DFT results

r²SCAN on HSE06 geometries predicts that a defect pair of Si incorporated on the Hf sublattice and W incorporated on the Hf sublattice in baddeleyite-type HfO₂ (charge +1, spin 1/2, about C1 symmetry, nucleus: W with 7 O at 1.91 to 2.22 Å, part of the defect and with the most spin) (remark: transition-metal guests' couplings missed their lab check; the orbital term is left out, and may be large; the isotropic part lacks core polarization; in a test radical the isotropic part was over 25% off the all-electron value) has an axial part b of the tungsten-183 hyperfine interaction (A∥ = a_iso + 2b) of -30.4 MHz.

HSE06 predicts that a defect pair of W incorporated on the In sublattice and Zn on the Ga site in monoclinic GaInO₄Zn (P2/m, no. 10) (Ga and Zn ordered in rows, charge +1, spin 1/2, on the In site with 6 O at a mean 2.19 Å, about C1 symmetry, nucleus: W with 6 O at 1.87 to 2.07 Å, part of the defect and with the most spin) (remark: transition-metal guests' couplings missed their lab check; the orbital term is left out, and may be large; the isotropic part lacks core polarization; in a test radical the isotropic part was over 25% off the all-electron value) has an axial part b of the tungsten-183 hyperfine interaction (A∥ = a_iso + 2b) of -34.3 MHz.